Simulation summary

1. diamond cubic Si, Au$_\text{Si}$–F$_\text{i}$ center, net spin moment: 1 μB for charge +1, 2 μB for charge 0: DFT-HSE06 (remark: it has rearranged away from the named sites; the spin is unsure) E(0/+) - E$_{VBM}$ 0.39 eV, E$_{CBM}$ - E(0/+) 0.75 eV
2. Ca single atom on pristine 1H-phase MoTe$_2$ monolayer, free-standing: HSE06+rVV10 on r²SCAN+rVV10 geometries (remark: not checked against measurements; assumes that the spin changes freely) E$_b$ for penetration through the sheet, from the landing site 1.65 eV